First-principles data

Formula; Symmetry; Case; Functional; Remark; Heat of solution without zero-point correction [eV]; Dissolution energy with r2SCAN zero-point correction [eV]
V; Im-3m; vacancy-trapped hydrogen, vacancy creation plus H insertion from a H2 gas reservoir, H–V coordination number 5; r2SCAN+rVV10 on rescaled r2SCAN geometries; "not checked against measurements; run without spin, though r2SCAN would give the crystal moments"; 1.86; 1.91